Computed values

Compound  Space group  Case  Functional  Remark  Result
AgCuCdSiTe4  I-4  P on Si's site  DFT-HSE06  -  trap level Et − Ev (+/0) 0.63 eV; trap depth Ec − Et (+/0) 0.53 eV; trap level Et − Ev (0/−) 1.01 eV; trap depth Ec − Et (0/−) 0.15 eV
As2Se2S  C2/m  S-on-Se antisite defect, crystallographic site 4i, (x, y, z) = (0.27, 0, 0.33)  DFT-HSE06  -  trap level Et − Ev (0/2−) 0.78 eV; trap depth Ec − Et (0/2−) 0.33 eV
Ti5Ga3  P63/mcm  (10-11) surface, ending in Ga over Ti and Ti  DFT-r2SCAN  -  atom-projected moment m of the Ti atoms closest to the surface 1.24 μB
(10-12) HoCuPb surface  P63mc  terminated by a half-occupied layer of Cu, with Pb beneath  DFT-r2SCAN  -  average surface energy 1.17 J m⁻²; tensile surface stress averaged over both faces and all in-plane directions 0.9 N/m
BxRu1−xAs (x = 0.967)  F-43m  randomly substituted solid solution  DFT-r2SCAN  -  average sphere-integrated spin moment magnitude per Ru atom 0.30 μB
(010) Cs2Ni(NO3)4 surface  P-1  terminated by O (out of 3 O), with N, 2 O (out of 3 O) and O beneath  r²SCAN+U  -  filled surface-state level above Ev 0.42 eV; direction-averaged surface stress (tensile positive) 0.0 N/m
Rb2WBr6  C2/m  (001) surface, ending in RbBr3 over W  r²SCAN+U+rVV10  -  direction-averaged surface stress (tensile positive) 0.0 N/m
(101) LaMoAsO surface  P4/nmm  La-terminated, with MoO beneath  DFT-r2SCAN  -  outward relaxation of surface La atoms relative to the slab center -0.02 angstrom
LaBiCu2O2Se2  P4mm  F at the Se position, Wyckoff position 1b at (0.5, 0.5, 0.82), most favourable chemical potential limit for the defect  r²SCAN with HSE06 band edges  -  formation energy (EF = Eg/2) 1.47 eV
double perovskite Sr2CaMoO6  -  Sr-on-Ca antisite defect, under the most favorable growth conditions for the defect  r²SCAN with HSE06 band edges  further charges may be stable  formation energy (EF = Eg/2) 0.34 eV
(010) ScHf2NiIr2Al3 surface  Amm2  terminated by a half-occupied layer of Al, with Ir beneath and, on the other side, terminated by a half-occupied layer of Al, with ScNiAl beneath  DFT-r2SCAN  -  average surface energy 2.09 J m⁻²; tensile surface stress averaged over both faces and all in-plane directions 0.9 N/m
MgZn3Se4  I-42m  -  DFT-r2SCAN  -  E_above_hull 11 meV per atom; atomization energy per atom 3.02 eV atom⁻¹; mass density 4.72 g/cm^3
YMoxMn1−xB4 (x = 0.75)  Pbam  randomly substituted solid solution  DFT-r2SCAN  -  average NN distance d(Mo–Mo) 2.48 angstrom; average Mo–Mn bond length 2.48 angstrom; average Mo–B bond length 2.36 angstrom; average Mn–B bond length 2.33 angstrom
SrY2Si3O10  P-1  Al at the Si position, crystallographic site 2i, (x, y, z) = (0.17, 0.86, 0.33)  r²SCAN with HSE06 band edges  further charges may be stable  ZPL position for electron capture by a center of charge 0 5.28 eV; lattice relaxation energy for electron capture by the 0 charge state 1.55 eV; average phonon energy ⟨ħω⟩ for electron trapping at a defect of charge 0 66 meV; Huang–Rhys factor S (lower bound, electron capture, q = 0) 23.5; classical CC-diagram barrier to nonradiative electron trapping by a defect of charge 0 2.26 eV; vertical emission energy for radiative electron capture by the 0 state 3.74 eV
paralstonite BaCa(CO3)2  -  Cl at the O position, 6g site at (0.18, 0.65, 0.18)  r²SCAN with HSE06 band edges  -  trap level Et − Ev (+/−) 3.10 eV; trap depth Ec − Et (+/−) 3.00 eV
Ti2SnO6  P-31m  interstitial H  DFT-HSE06  -  trap level Et − Ev (+/0) 3.47 eV; trap depth Ec − Et (+/0) 0.00 eV
(100) HfZrO surface  P21/c  Hf-terminated, with O beneath  DFT-r2SCAN  -  direction-averaged surface stress (tensile positive) 1.3 N/m
Bi3GaS6  Cmc21  S-on-Ga antisite defect  DFT-HSE06  -  trap level Et − Ev (3+/+) 1.09 eV; trap depth Ec − Et (3+/+) 1.05 eV; trap level Et − Ev (+/−) 1.09 eV; trap depth Ec − Et (+/−) 1.05 eV
(10-11) Na2MgSn surface  P63/mmc  Na-terminated, with NaMg beneath, from the bulk band edges  DFT-HSE06  -  E_vac − E_CBM 2.59 eV
cubic Y2O3  Ia-3  H at the O position  DFT-HSE06  -  free-to-bound emission linewidth at 300 K (hole capture in charge state 0) 0.67 eV
Cu4FeGe2S7  C2  (100) surface, ending in CuS over CuS and GeS  DFT-r2SCAN  -  direction-averaged surface stress (tensile positive) -0.3 N/m
(130) Co3Ga2Ge surface  Cmmm  terminated by a half-occupied layer of Ga2Ge, with 3 Co beneath  DFT-r2SCAN  -  atom-projected moment m of the Co atoms closest to the surface 1.00 μB
Zn4B6O13  I-43m  C at the O position, 2a site at x = 0, y = 0, z = 0, growth conditions giving the lowest defect formation energy  r²SCAN with HSE06 band edges  further charges may be stable  formation energy (EF = Eg/2) 3.54 eV
monoclinic LaTaO4  P21/c  Ti on Ta's site, in the growth that favours it most  r²SCAN with HSE06 band edges  -  formation energy (EF = Eg/2) 0.31 eV